DFT results

| Crystal | Symmetry | System | Theory | Result |
|---|---|---|---|---|
| orthorhombic ordered W0.5Mo0.5O3 | Amm2, orthorhombic | +3% strain along [010], no Poisson relaxation | PET-OMat-S (machine-learned potential) | strain energy E_s 7.402 meV per atom; applied uniaxial stress (σ > 0 for tension) 5.115 GPa |
| triclinic LiBiV4O12 (lithium bismuth vanadium oxide) | P-1, triclinic | pressure: 2.5 GPa | LAK | directional harmonic mean hole mass ⟨1/m_h*⟩⁻¹ 1.024 m0 |